First-principles data

Crystal	System	Functional	Remark	ΔE$_{rxn}$ (separated reactants → adsorbed products) [eV]
pristine Ru(0001)	reaction [C5H7O2]* + Ru(dmbd)(CO)3 → [C5H7O2]Ru(dmbd)(CO)2* + CO (Ru(dmbd)(CO)3 = tricarbonyl(2,3-dimethylbutadiene)ruthenium) at a full inhibitor layer of acetylacetone (enol) (bound by Hacac → C5H7O2* + ½ H2; 2.5 per nm²), less one molecule per cell,, simulation cell cross-section 1.57 nm²	rev-vdW-DF2//r2SCAN+rVV10	not checked against measurements; a spectator ligand has slipped on or left its metal; other bonds change too	-1.23